| compound | symmetry | system | theory | remark | result |
|---|---|---|---|---|---|
| gaseous Rh(hfac) | - | name: (hexafluoroacetylacetonato)rhodium | r2SCAN-D4//ωB97X-D3(BJ) | not checked against measurements; a ground state's spin is unsure | VIE 8.30 eV; AIE 7.82 eV; vertical EA 1.75 eV; EA (adiabatic) 1.99 eV |
| Rh2Al9 | P21/c | r2SCAN structure, axes a < b < c | r2SCAN + SOC + Boltzmann transport with a constant mean free path | not checked against measurements | transverse ordinary magnetoresistance Δρ/ρ0 (three-axis mean, B × mean free path = 100 T·nm) 4.1 %; transverse ordinary magnetoresistance Δρ/ρ0 (three-axis mean, B × mean free path = 1000 T·nm) 81 %; orbital Δρ/ρ (B ∥ I, three-axis average, Bℓ = 100 T nm) 2.3 %; orbital Δρ/ρ (B ∥ I, three-axis average, Bℓ = 1000 T nm) 34 % |